Relaxed structures from a DFT study of interstitial O near the interface of amorphous Al2O3 on amorphous SiO2

They can include metastable forms and reference structures, such as a clean host or a free molecule. Learned potentials proposed many of the starting structures, and made any amorphous part.

A periodic cell (Al52O149Si35), relaxed in r2SCAN:
236
Lattice="11 0 0 0 11 0 0 0 24.3453" pbc="T T T"
Al 2.368 8.395 0.031
Al 5.296 1.03 0.138
Al 2.463 2.961 0.156
O 2.862 6.342 0.193
Si 7.073 7.409 0.184
O 4.176 8.688 0.314
O 1.03 1.976 0.385
Si 8.881 5.165 0.403
O 4.025 2.2 0.538
Al 5.99 4.808 0.575
O 2.385 10.274 0.61
Al 0.902 0.228 0.751
Al 10.491 2.828 0.849
O 6.038 6.546 1.146
Al 9.797 7.781 1.125
O 9.383 1.579 1.151
O 7.641 4.359 1.151
O 8.036 8.336 1.158
O 9.506 6.074 1.638
Al 3.866 9.959 1.621
O 5.099 0.215 1.735
O 1.837 7.978 1.675
O 2.601 3.804 1.77
Al 2.353 6.293 1.934
O 5.42 4.139 2.082
Al 4.123 3.014 2.198
O 10.884 3.584 2.395
Al 8.47 1.295 2.548
O 10.46 8.615 2.452
O 0.615 10.899 2.495
Al 7.324 9.143 2.713
O 7.444 10.877 2.747
O 5.701 8.52 2.818
Al 1.262 9.219 2.822
Al 5.393 6.802 2.878
Al 7.112 4.141 3.006
Al 10.284 5.194 3.004
O 1.135 5.58 2.989
O 7.065 2.303 3.126
Al 1.47 3.729 3.228
O 3.66 6.446 3.181
O 3.038 9.869 3.163
Al 5.871 0.9 3.26
O 4.399 2.049 3.635
O 8.751 4.397 3.717
Al 0.328 0.912 3.909
O 9.591 1.384 3.932
O 1.661 2.032 3.856
O 6.358 5.671 3.911
O 8.27 8.426 3.988
Al 10.113 8.086 4.119
O 10.072 6.37 4.309
O 2.735 4.108 4.448
O 0.897 8.567 4.419
Al 3.768 10.275 4.697
O 5.461 10.845 4.66
Al 3.002 5.8 4.802
Al 3.142 2.374 4.994
Al 9.379 2.525 5.284
O 10.896 3.388 5.344
Al 9.076 5.306 5.374
O 0.25 10.984 5.459
O 2.966 0.58 5.595
O 3.364 8.825 5.638
Al 7.711 8.309 5.694
O 4.389 5.694 5.828
Al 6.178 5.984 5.751
O 9.755 8.743 5.864
O 8.335 3.739 6.039
O 7.954 6.528 6.012
O 5.967 7.796 6.035
Al 1.558 8.326 6.025
O 7.868 10.13 6.042
O 1.98 6.593 6.148
Al 6.378 0.091 6.217
Al 9.589 10.66 6.323
Al 1.592 0.179 6.611
O 6.48 1.727 6.61
O 9.444 1.405 6.654
O 3.533 2.977 6.697
O 10.248 5.452 6.746
O 10.736 8.059 6.686
Al 4.588 8.549 6.854
Al 10.995 3.92 6.997
O 6.122 4.655 7.045
Al 7.115 3.202 7.155
O 5.504 10.009 7.237
Al 4.363 4.544 7.286
O 1.695 9.595 7.428
O 1.252 1.499 7.702
O 1.55 4.228 7.699
Al 1.9 5.927 7.84
Al 9.915 6.786 7.82
O 10.013 10.58 8.07
Al 10.494 1.355 8.311
Al 2.528 2.811 8.268
O 10.141 3.131 8.374
O 3.579 5.854 8.366
O 8.783 8.095 8.46
O 3.982 8.707 8.544
O 0.536 6.801 8.61
O 8.748 5.684 8.823
O 7.378 3.293 8.96
O 4.284 3.597 8.993
Al 5.67 9.573 8.975
Al 2.427 9.372 9.051
Al 8.915 9.716 9.13
O 7.292 10.361 9.263
Al 8.998 4.02 9.378
Al 7.758 7.014 9.413
O 6.229 7.898 9.623
O 5.038 0.069 9.742
Al 5.856 3.622 9.858
O 1.972 2.693 9.968
O 2.434 10.821 10.035
O 10.847 1.016 10.141
Al 3.758 5.306 10.171
O 1.859 5.387 10.287
O 5.653 5.262 10.429
Al 0.779 6.795 10.369
O 1.939 8.179 10.353
Al 6.664 0.598 10.501
O 9.537 9.833 10.735
Al 1.59 1.204 10.825
O 8.3 1.183 10.864
O 9.811 4.12 10.913
Si 9.661 0.373 11.145
O 5.93 2.37 11.123
O 7.819 6.754 11.146
O 4.054 6.849 11.16
Al 5.899 6.949 11.243
O 10.375 7.209 11.231
Al 4.038 10.793 11.161
Al 1.595 3.893 11.339
Si 2.975 7.953 11.664
O 3.391 4.079 11.751
O 3.706 9.299 11.962
O 5.846 10.874 11.954
O 3.122 0.965 12.113
O 0.956 2.303 12.207
O 7.608 3.953 12.222
Si 9.093 7.043 12.169
Si 9.191 4.25 12.403
Si 6.465 2.924 12.614
O 10.178 0.562 12.668
O 0.939 4.871 12.668
O 2.015 7.301 12.774
O 6.062 7.747 12.805
O 9.27 5.71 13.068
O 8.636 8.225 13.168
Si 10.776 1.939 13.3
Si 3.755 3.981 13.348
O 9.728 3.134 13.409
O 5.361 3.811 13.401
Si 6.142 0.213 13.511
O 6.92 1.65 13.505
Si 1.675 5.925 13.608
Si 3.282 1.073 13.745
Si 7.135 8.39 13.813
O 3.142 2.654 14.075
O 3.114 5.275 14.096
O 6.95 9.992 14.14
O 4.709 0.478 14.21
O 2.182 0.169 14.497
O 0.149 1.663 14.835
O 0.704 6.386 14.793
O 7.078 7.694 15.271
Si 1.072 0.591 15.6
O 0.251 10.329 16.134
Si 10.972 6.501 16.209
O 9.787 5.412 16.427
O 10.315 7.967 16.432
O 1.796 1.297 16.834
Si 6.867 7.819 16.859
O 5.39 7.27 17.227
Si 10.67 9.315 17.247
O 1.115 6.279 17.32
O 7.075 9.397 17.316
O 8.149 1.17 17.615
O 7.79 6.706 17.588
O 1.705 3.74 17.671
Si 8.83 5.489 17.744
O 8.171 3.99 17.936
O 3.197 8.322 17.903
O 9.433 9.962 18.038
Si 1.849 2.214 18.137
Si 7.95 10.57 18.08
Si 1.856 5.229 18.272
O 3.412 5.686 18.281
Si 4.21 7.109 18.284
O 0.697 8.965 18.428
Si 7.996 2.507 18.594
O 3.279 1.99 18.867
O 9.752 6.002 18.979
Si 2.188 8.978 18.976
O 0.723 1.725 19.222
O 6.508 2.269 19.229
O 2.604 10.493 19.258
O 7.272 10.749 19.556
O 1.122 5.201 19.728
O 4.717 7.277 19.834
Si 3.309 0.765 19.93
O 9.037 2.448 19.863
O 4.815 0.388 20.234
Si 6.32 0.934 20.153
Si 10.674 5.719 20.275
O 2.312 8.081 20.32
Si 0.774 1.386 20.824
Si 3.655 7.533 21.041
O 9.743 4.708 21.118
O 2.36 1.199 21.199
Si 9.565 3.137 21.249
O 10.934 0.096 21.291
O 10.972 6.884 21.315
O 0.051 2.59 21.618
O 6.624 1.324 21.66
O 3.386 6.218 21.925
O 4.251 8.69 22
O 9.872 8.983 22.162
O 8.53 2.854 22.454
Si 10.988 7.873 22.575
Si 10.082 10.524 22.563
O 8.657 0.247 22.781
Si 7.684 1.529 22.843
O 1.49 8.367 22.911
O 2.465 4.085 23.23
Si 3.418 5.372 23.297
Si 5.019 9.167 23.306
O 6.416 8.341 23.426
O 5.109 10.737 23.377
O 4.943 4.893 23.597
O 7.964 6.214 23.851
O 10.464 7.288 23.99
O 10.837 10.529 23.975
O 6.818 1.776 24.184
O 9.998 4.194 24.215

A periodic cell (Al52O149Si35), relaxed in r2SCAN:
236
Lattice="11 0 0 0 11 0 0 0 24.3453" pbc="T T T"
Al 2.364 8.437 0.029
Al 5.349 0.98 0.118
Al 2.473 2.878 0.122
O 2.862 6.328 0.174
Si 7.104 7.377 0.219
O 4.17 8.706 0.339
O 1.013 1.929 0.371
Si 8.867 5.112 0.397
O 4.049 2.121 0.481
Al 5.963 4.771 0.571
O 2.361 10.296 0.618
Al 0.845 0.201 0.797
Al 10.485 2.761 0.881
O 7.617 4.316 1.125
O 6.043 6.507 1.15
Al 9.827 7.734 1.198
O 8.068 8.284 1.21
O 9.434 1.485 1.275
O 9.513 6.011 1.621
Al 3.827 9.99 1.627
O 5.131 0.179 1.73
O 1.863 7.999 1.679
O 2.623 3.656 1.75
Al 2.362 6.311 1.899
O 5.408 4.057 2.063
Al 4.147 2.891 2.166
O 10.887 3.488 2.437
O 0.575 10.845 2.544
O 10.503 8.486 2.574
Al 8.502 1.239 2.674
Al 7.389 9.065 2.801
O 7.476 10.808 2.815
O 1.16 5.501 2.868
Al 5.409 6.761 2.883
O 5.767 8.454 2.9
Al 1.237 9.177 2.867
Al 7.106 4.08 2.985
Al 10.295 5.113 2.953
O 7.061 2.247 3.12
Al 1.51 3.652 3.167
O 3.666 6.405 3.153
O 3.043 9.877 3.191
Al 5.904 0.842 3.264
O 4.383 1.958 3.638
O 8.728 4.368 3.671
O 1.654 1.963 3.87
O 6.343 5.599 3.89
Al 0.31 0.858 3.979
O 8.355 8.31 4.037
O 9.555 1.279 4.117
O 10.183 6.198 4.308
Al 10.182 7.924 4.292
O 2.707 4.046 4.444
O 0.965 8.51 4.49
Al 3.826 10.301 4.708
O 5.519 10.828 4.69
Al 3.039 5.72 4.752
Al 3.119 2.307 5.017
Al 9.12 5.12 5.321
O 10.921 3.11 5.531
O 0.233 10.85 5.499
Al 9.438 2.208 5.638
O 3.646 8.748 5.553
O 2.924 0.502 5.654
Al 6.222 5.922 5.723
O 4.423 5.68 5.778
Al 7.878 8.159 5.761
Al 1.955 8.29 5.881
O 7.993 6.324 5.962
O 7.982 10.005 6.044
O 8.424 3.57 6.098
O 2.017 6.558 6.078
O 9.787 8.256 6.115
Al 6.518 0.002 6.197
O 6.117 7.697 6.189
Al 9.701 10.299 6.392
O 6.645 1.633 6.59
Al 1.523 0.102 6.731
O 3.612 2.979 6.675
O 10.306 5.445 6.682
Al 4.743 8.525 6.91
O 9.543 1.059 7.01
Al 0.078 3.95 7.017
O 6.125 4.595 7.016
Al 7.11 3.157 7.16
Al 4.362 4.577 7.238
O 1.851 9.376 7.273
O 5.643 9.986 7.269
Al 9.785 6.864 7.584
O 1.409 1.623 7.666
O 1.638 4.29 7.674
Al 1.884 6.001 7.822
O 10.174 9.814 8.083
Al 2.612 2.86 8.258
O 3.599 5.943 8.307
O 0.252 10.735 8.33
Al 10.71 1.48 8.418
O 10.203 3.191 8.381
O 0.44 6.939 8.434
O 8.632 8.038 8.469
O 4.023 8.802 8.562
O 8.683 5.648 8.716
O 7.367 3.269 8.966
O 4.267 3.669 8.983
Al 2.416 9.415 9.002
Al 5.698 9.627 9.015
Al 8.992 4.036 9.342
Al 8.866 9.558 9.318
Al 7.637 6.898 9.367
O 7.335 10.374 9.376
O 6.196 7.935 9.645
O 5.077 0.168 9.717
Al 5.849 3.672 9.846
O 1.962 2.76 9.953
O 2.45 10.898 9.984
Al 3.744 5.38 10.101
O 1.798 5.486 10.151
Al 0.685 6.887 10.207
O 10.82 1.207 10.255
O 1.897 8.225 10.287
O 5.665 5.338 10.355
Al 6.669 0.672 10.531
O 9.619 9.945 10.799
Al 1.619 1.284 10.859
O 9.783 4.175 10.889
O 8.275 1.252 10.966
O 5.909 2.448 11.133
O 7.781 6.76 11.118
O 4.013 6.88 11.134
O 10.312 7.291 11.128
Al 4.034 10.858 11.105
Si 9.66 0.489 11.217
Al 5.861 7.015 11.241
Al 1.557 3.995 11.272
Si 2.934 8.005 11.605
O 3.355 4.186 11.689
O 3.707 9.34 11.853
O 5.811 10.947 11.957
O 3.108 1.004 12.089
Si 9.061 7.101 12.112
O 0.988 2.411 12.239
O 7.607 4.011 12.248
Si 9.19 4.321 12.389
Si 6.442 3.003 12.622
O 0.911 5.011 12.567
O 10.195 0.667 12.735
O 2.003 7.423 12.77
O 6.029 7.804 12.8
O 9.28 5.793 13.03
O 8.598 8.294 13.099
Si 10.808 2.05 13.336
Si 3.724 4.068 13.289
O 9.757 3.244 13.419
O 5.333 3.932 13.352
Si 6.105 0.274 13.516
O 6.854 1.728 13.533
Si 1.643 6.025 13.553
Si 3.26 1.136 13.725
Si 7.116 8.448 13.793
O 3.153 2.724 14.021
O 3.066 5.346 14.043
O 6.927 10.051 14.126
O 4.666 0.512 14.212
O 2.14 0.249 14.462
O 0.669 6.437 14.752
O 0.167 1.785 14.88
O 7.089 7.743 15.248
Si 1.062 0.658 15.605
O 0.234 10.39 16.117
Si 10.973 6.539 16.187
O 9.793 5.449 16.421
O 10.328 8.009 16.42
O 1.824 1.306 16.848
Si 6.88 7.853 16.841
O 5.404 7.305 17.22
Si 10.686 9.357 17.234
O 1.133 6.296 17.274
O 7.095 9.43 17.293
O 8.158 1.199 17.593
O 7.8 6.738 17.567
O 1.713 3.753 17.672
Si 8.843 5.525 17.743
O 8.191 4.022 17.941
O 3.222 8.356 17.913
O 9.451 9.993 18.037
Si 1.867 2.231 18.149
Si 7.968 10.6 18.063
Si 1.866 5.254 18.244
O 3.422 5.709 18.246
Si 4.224 7.13 18.278
O 0.724 9 18.403
Si 8.01 2.53 18.582
O 3.3 2.012 18.873
O 9.761 6.053 18.976
Si 2.204 9.001 18.984
O 0.747 1.734 19.237
O 6.523 2.29 19.219
O 2.605 10.515 19.288
O 7.292 10.771 19.539
O 1.133 5.245 19.7
O 9.055 2.442 19.844
O 4.718 7.265 19.835
Si 3.329 0.788 19.938
Si 6.335 0.95 20.137
O 4.835 0.392 20.212
Si 10.686 5.741 20.269
O 2.322 8.089 20.319
Si 0.802 1.391 20.841
Si 3.651 7.504 21.044
O 9.756 4.705 21.079
O 2.394 1.236 21.213
Si 9.574 3.138 21.229
O 0.004 0.081 21.323
O 10.985 6.862 21.356
O 6.628 1.328 21.648
O 0.05 2.584 21.622
O 3.357 6.175 21.9
O 4.267 8.623 22.035
O 9.883 8.975 22.149
O 8.522 2.875 22.425
Si 10.996 7.875 22.599
Si 10.106 10.51 22.566
O 8.699 0.275 22.738
Si 7.702 1.534 22.816
O 1.502 8.381 22.904
O 2.459 4.048 23.235
Si 3.403 5.343 23.286
Si 5.039 9.131 23.329
O 5.147 10.701 23.349
O 6.438 8.318 23.474
O 4.932 4.874 23.582
O 7.988 6.195 23.852
O 10.494 7.325 24.035
O 10.81 10.481 24.005
O 6.862 1.745 24.175
O 9.983 4.119 24.242

A periodic cell (Al52O149Si35), relaxed in r2SCAN:
236
Lattice="11 0 0 0 11 0 0 0 24.3453" pbc="T T T"
Al 2.412 8.456 0.023
Al 5.351 0.992 0.126
Al 2.524 2.931 0.098
O 2.893 6.379 0.166
Si 7.118 7.404 0.231
O 1.082 1.961 0.325
Si 8.896 5.146 0.343
O 4.221 8.722 0.378
O 4.074 2.155 0.474
Al 6.013 4.806 0.536
O 2.425 10.326 0.574
Al 10.54 2.826 0.722
Al 0.915 0.228 0.751
O 9.393 1.589 0.896
O 7.667 4.321 1.089
O 6.064 6.525 1.159
Al 9.854 7.725 1.159
O 8.103 8.278 1.224
O 9.494 6.013 1.619
Al 3.841 10.026 1.637
O 5.131 0.221 1.748
O 2.701 3.77 1.706
O 1.897 8.052 1.678
Al 2.394 6.362 1.896
O 5.462 4.077 2.02
Al 4.19 2.929 2.145
Al 8.513 1.228 2.305
O 10.956 3.559 2.285
O 10.515 8.493 2.521
O 0.657 10.894 2.502
O 7.52 10.81 2.647
Al 7.454 9.083 2.812
Al 7.117 4.06 2.941
Al 10.302 5.096 2.916
O 1.149 5.588 2.86
Al 5.438 6.756 2.905
Al 1.264 9.23 2.869
O 7.128 2.233 3.036
O 5.864 8.426 2.963
Al 1.56 3.749 3.085
O 3.68 6.463 3.168
O 3.098 9.908 3.213
Al 5.97 0.847 3.266
O 9.695 1.47 3.562
O 4.458 2.064 3.646
O 8.778 4.185 3.698
O 1.728 2.079 3.772
Al 0.344 1.025 3.881
O 6.367 5.554 3.895
O 8.43 8.462 4.142
Al 10.191 7.901 4.208
O 10.06 6.17 4.26
O 2.655 4.17 4.442
O 0.898 8.577 4.468
Al 3.888 10.355 4.743
O 5.625 10.867 4.708
Al 2.96 5.858 4.781
Al 3.156 2.431 4.966
Al 9.077 2.407 4.961
Al 9.026 5.125 5.341
O 0.203 0.182 5.487
O 10.7 2.93 5.47
O 2.978 0.646 5.573
O 8.447 0.911 5.706
Al 6.134 5.892 5.742
O 3.407 8.9 5.668
O 4.336 5.689 5.805
Al 7.766 8.12 5.801
O 8.207 3.596 6.004
O 7.906 6.328 5.979
O 1.9 6.689 6.111
O 5.985 7.693 6.056
O 9.848 7.821 6.145
Al 1.603 8.479 6.073
Al 6.751 0.13 6.291
Al 9.585 10.652 6.299
O 8.037 9.712 6.484
Al 1.598 0.295 6.592
O 10.625 8.966 6.601
O 3.462 3.038 6.686
O 10.207 5.281 6.704
Al 4.681 8.595 6.837
O 6.265 1.646 6.986
Al 10.903 3.722 6.975
O 6.044 4.615 7.064
Al 7.013 3.14 7.199
O 5.637 10.011 7.191
Al 4.295 4.564 7.27
O 1.738 9.735 7.455
O 1.427 4.197 7.699
Al 1.788 5.909 7.748
Al 9.812 6.7 7.703
O 1.311 1.529 7.792
O 9.862 0.04 8.049
Al 2.531 2.869 8.315
O 3.459 5.841 8.33
O 10.019 2.971 8.364
O 0.45 6.857 8.469
O 4.029 8.759 8.519
O 8.909 8.098 8.551
Al 10.761 1.407 8.7
O 8.72 5.669 8.8
Al 5.723 9.618 8.936
O 7.332 3.326 9.002
O 4.189 3.606 9.015
Al 8.935 9.807 9.019
Al 2.504 9.459 9.053
O 7.32 10.4 9.292
Al 8.948 4.002 9.38
Al 7.826 7.065 9.458
O 6.272 7.92 9.62
O 5.066 0.067 9.759
Al 5.788 3.632 9.854
O 1.864 2.72 10.008
O 2.488 10.882 10.078
Al 3.676 5.339 10.154
Al 0.712 6.873 10.243
O 1.762 5.439 10.278
O 1.91 8.23 10.29
O 10.955 0.962 10.377
O 5.568 5.27 10.417
Al 6.687 0.617 10.51
O 9.59 9.831 10.644
O 9.841 4.083 10.892
Al 1.701 1.236 10.983
O 8.333 1.151 10.965
O 5.915 2.376 11.117
O 4.008 6.89 11.114
O 7.796 6.694 11.164
Al 5.868 6.961 11.205
O 10.344 7.191 11.201
Al 4.09 10.799 11.191
Si 9.67 0.302 11.253
Al 1.5 3.948 11.354
Si 2.924 7.982 11.629
O 3.313 4.115 11.741
O 3.664 9.316 11.966
O 5.847 10.902 11.98
O 3.188 1 12.156
O 7.622 3.946 12.174
Si 9.081 7.014 12.164
O 0.981 2.302 12.326
Si 9.205 4.223 12.388
Si 6.452 2.957 12.595
O 0.885 4.886 12.711
O 1.968 7.331 12.737
O 10.176 0.498 12.781
O 6.049 7.781 12.768
O 9.277 5.683 13.06
O 8.629 8.212 13.147
O 5.351 3.892 13.33
Si 3.737 4.033 13.325
Si 10.766 1.908 13.368
O 9.702 3.095 13.401
Si 6.15 0.241 13.535
O 6.885 1.702 13.526
Si 1.644 5.969 13.596
Si 3.316 1.117 13.796
Si 7.125 8.404 13.786
O 3.197 2.7 14.104
O 3.093 5.327 14.071
O 6.98 10.013 14.125
O 4.723 0.477 14.262
O 2.182 0.232 14.512
O 0.695 6.452 14.791
O 0.117 1.674 14.918
O 7.062 7.711 15.247
Si 1.085 0.613 15.645
Si 10.983 6.527 16.218
O 0.308 10.321 16.17
O 9.811 5.424 16.438
O 10.314 7.984 16.472
Si 6.884 7.838 16.841
O 1.827 1.312 16.87
O 5.403 7.314 17.23
O 1.144 6.298 17.307
Si 10.695 9.326 17.283
O 7.118 9.413 17.296
O 8.156 1.188 17.611
O 7.797 6.712 17.562
O 1.758 3.762 17.672
Si 8.847 5.507 17.75
O 3.22 8.372 17.93
O 8.194 4.006 17.956
O 9.464 10.001 18.059
Si 7.973 10.588 18.078
Si 1.889 2.244 18.163
Si 1.885 5.255 18.267
O 3.435 5.731 18.292
Si 4.232 7.154 18.295
O 0.711 8.966 18.47
Si 8.014 2.517 18.602
O 3.321 2.015 18.888
O 9.761 6.042 18.983
Si 2.206 9.012 19.009
O 0.764 1.77 19.256
O 6.531 2.278 19.251
O 2.596 10.534 19.295
O 7.289 10.755 19.552
O 1.136 5.216 19.713
O 4.748 7.314 19.843
O 9.064 2.432 19.862
Si 3.34 0.793 19.954
O 4.84 0.386 20.242
Si 6.346 0.936 20.168
Si 10.691 5.727 20.27
O 2.347 8.117 20.35
Si 0.816 1.4 20.852
O 9.759 4.699 21.089
Si 3.682 7.534 21.054
O 2.407 1.248 21.229
Si 9.577 3.132 21.246
O 0.025 0.076 21.31
O 0.009 6.859 21.34
O 6.649 1.312 21.679
O 0.051 2.575 21.652
O 3.385 6.194 21.886
O 4.285 8.63 22.076
O 9.912 8.966 22.157
O 8.528 2.868 22.444
Si 0.022 7.859 22.59
Si 10.136 10.504 22.56
O 8.715 0.245 22.717
Si 7.735 1.514 22.845
O 1.516 8.375 22.919
O 2.478 4.097 23.215
Si 3.429 5.384 23.278
Si 5.064 9.156 23.355
O 5.139 10.725 23.354
O 6.476 8.368 23.494
O 4.955 4.908 23.571
O 7.973 6.218 23.835
O 10.502 7.271 24.007
O 10.857 10.488 23.991
O 10.041 4.222 24.135
O 6.88 1.72 24.201

A periodic cell (Al52O149Si35), relaxed in r2SCAN:
236
Lattice="11 0 0 0 11 0 0 0 24.3453" pbc="T T T"
Al 2.429 8.467 0.011
Al 5.367 1.005 0.119
Al 2.538 2.936 0.092
O 2.918 6.37 0.166
Si 7.145 7.425 0.244
O 1.089 1.977 0.327
Si 8.933 5.183 0.371
O 4.237 8.725 0.367
O 4.082 2.154 0.47
Al 6.041 4.817 0.539
O 2.445 10.334 0.564
Al 0.936 0.241 0.742
Al 10.55 2.851 0.732
O 9.403 1.611 0.89
O 7.699 4.354 1.11
O 6.085 6.538 1.161
Al 9.877 7.771 1.216
O 8.118 8.301 1.247
O 9.534 6.047 1.648
O 1.885 8.046 1.647
Al 3.874 10.039 1.617
O 5.16 0.233 1.739
O 2.709 3.766 1.702
Al 2.408 6.367 1.892
O 5.484 4.067 2.009
Al 4.202 2.931 2.143
Al 8.521 1.242 2.296
O 10.962 3.594 2.292
O 0.684 10.898 2.49
O 10.519 8.559 2.583
O 7.531 10.826 2.655
Al 7.459 9.096 2.836
Al 1.305 9.233 2.847
Al 7.136 4.084 2.946
O 1.195 5.59 2.903
Al 5.451 6.771 2.901
Al 10.34 5.145 2.956
O 5.86 8.445 2.961
O 7.151 2.255 3.051
Al 1.569 3.732 3.081
O 3.699 6.459 3.155
O 3.131 9.91 3.187
Al 5.99 0.861 3.265
O 9.703 1.488 3.549
O 4.46 2.045 3.64
O 8.801 4.223 3.716
O 1.721 2.061 3.771
Al 0.338 1.011 3.869
O 6.363 5.557 3.886
O 8.409 8.456 4.161
O 10.098 6.231 4.297
Al 10.225 7.995 4.295
O 2.688 4.123 4.422
O 1.076 8.477 4.411
Al 2.969 5.809 4.742
Al 3.914 10.349 4.718
O 5.632 10.879 4.704
Al 9.068 2.43 4.94
Al 3.146 2.389 4.961
Al 9.039 5.155 5.351
O 0.163 0.167 5.467
O 10.694 2.934 5.47
O 2.949 0.586 5.566
O 3.506 8.864 5.626
O 8.396 0.932 5.663
Al 6.12 5.865 5.746
O 4.331 5.648 5.789
Al 7.75 8.101 5.816
O 8.214 3.603 6.013
O 7.866 6.287 5.976
Al 1.808 8.388 5.974
O 10.393 9.012 6.043
O 1.927 6.62 6.107
O 5.983 7.664 6.1
O 9.626 7.784 6.247
Al 9.482 10.656 6.238
Al 6.7 0.135 6.293
O 7.937 9.73 6.496
Al 1.55 0.213 6.568
O 3.44 2.997 6.681
O 10.202 5.292 6.738
Al 4.707 8.579 6.86
O 6.242 1.652 6.998
Al 10.873 3.714 6.98
O 6.024 4.594 7.077
Al 7.013 3.136 7.195
O 5.575 10.037 7.209
Al 4.275 4.531 7.261
O 1.669 9.592 7.379
O 1.407 4.156 7.702
O 1.302 1.447 7.787
Al 1.769 5.87 7.757
Al 9.799 6.692 7.77
O 9.852 10.967 8.006
Al 2.513 2.818 8.302
O 3.442 5.813 8.326
O 9.998 2.934 8.36
O 0.449 6.856 8.476
O 3.996 8.737 8.514
O 8.91 8.099 8.623
Al 10.734 1.355 8.666
O 8.698 5.659 8.828
Al 5.689 9.63 8.947
O 7.322 3.311 9.003
O 4.168 3.579 9.009
Al 2.451 9.405 9.021
Al 8.89 9.81 9.037
O 7.282 10.416 9.297
Al 8.934 3.978 9.386
Al 7.797 7.061 9.479
O 6.245 7.926 9.633
O 5.024 0.076 9.757
Al 5.771 3.621 9.838
O 1.847 2.684 9.995
O 2.437 10.834 10.046
Al 3.658 5.311 10.146
O 1.737 5.408 10.265
Al 0.693 6.846 10.258
O 1.886 8.2 10.29
O 10.913 0.945 10.357
O 5.55 5.257 10.408
Al 6.649 0.629 10.513
O 9.542 9.835 10.662
O 9.829 4.067 10.894
Al 1.662 1.202 10.96
O 8.299 1.16 10.968
O 5.891 2.372 11.112
O 3.983 6.863 11.115
O 7.764 6.681 11.18
Al 5.84 6.947 11.215
O 10.318 7.176 11.201
Al 4.051 10.772 11.177
Si 9.632 0.308 11.258
Al 1.477 3.917 11.343
Si 2.901 7.959 11.626
O 3.292 4.094 11.727
O 3.641 9.293 11.963
O 5.816 10.889 11.97
O 3.143 0.966 12.135
O 7.605 3.935 12.175
Si 9.057 7.003 12.169
O 0.952 2.282 12.307
Si 9.188 4.213 12.389
Si 6.431 2.949 12.59
O 0.866 4.864 12.7
O 1.939 7.308 12.729
O 10.148 0.497 12.781
O 6.022 7.765 12.78
O 9.259 5.672 13.063
O 8.607 8.204 13.148
O 5.329 3.884 13.323
Si 3.715 4.015 13.311
Si 10.748 1.903 13.367
O 9.685 3.089 13.406
Si 6.12 0.228 13.525
O 6.854 1.689 13.52
Si 1.621 5.946 13.591
Si 3.283 1.094 13.775
Si 7.104 8.395 13.789
O 3.171 2.678 14.078
O 3.072 5.306 14.061
O 6.953 10.005 14.119
O 4.689 0.459 14.246
O 2.151 0.212 14.498
O 0.678 6.43 14.79
O 0.108 1.675 14.915
O 7.06 7.711 15.255
Si 1.075 0.614 15.644
Si 10.983 6.525 16.225
O 0.292 10.337 16.192
O 9.809 5.428 16.457
O 10.326 7.987 16.475
O 1.844 1.321 16.849
Si 6.879 7.84 16.848
O 5.399 7.306 17.225
O 1.152 6.297 17.306
Si 10.691 9.327 17.298
O 7.107 9.416 17.305
O 8.16 1.188 17.62
O 7.795 6.719 17.575
O 1.754 3.761 17.679
Si 8.849 5.519 17.77
O 3.211 8.356 17.922
O 8.207 4.014 17.981
O 9.453 9.986 18.075
Si 7.968 10.588 18.09
Si 1.896 2.239 18.153
Si 1.884 5.255 18.274
O 3.436 5.721 18.303
Si 4.231 7.146 18.293
O 0.713 8.974 18.483
Si 8.022 2.518 18.612
O 3.326 2.013 18.882
O 9.765 6.074 18.996
Si 2.213 9.008 19.007
O 0.769 1.749 19.236
O 6.537 2.286 19.256
O 2.628 10.526 19.279
O 7.286 10.76 19.563
O 1.13 5.224 19.718
O 4.756 7.318 19.836
Si 3.348 0.792 19.95
O 9.071 2.417 19.871
Si 6.354 0.949 20.181
O 4.848 0.404 20.265
Si 10.688 5.735 20.285
O 2.358 8.117 20.352
Si 0.818 1.404 20.838
O 9.739 4.7 21.074
Si 3.698 7.539 21.053
O 2.405 1.235 21.219
Si 9.594 3.132 21.245
O 0.001 0.101 21.304
O 0.013 6.835 21.387
O 0.084 2.606 21.625
O 6.669 1.336 21.686
O 3.411 6.2 21.887
O 4.312 8.637 22.066
O 9.932 8.969 22.148
O 8.577 2.851 22.464
Si 0.035 7.869 22.611
Si 10.137 10.508 22.56
O 8.704 0.221 22.739
Si 7.755 1.515 22.858
O 1.538 8.378 22.908
O 2.511 4.096 23.204
Si 3.46 5.385 23.276
Si 5.088 9.162 23.349
O 5.159 10.732 23.353
O 6.502 8.382 23.5
O 4.989 4.914 23.567
O 8.011 6.246 23.853
O 10.877 10.502 23.982
O 10.067 4.256 24.146
O 10.52 7.333 24.051
O 6.895 1.738 24.209
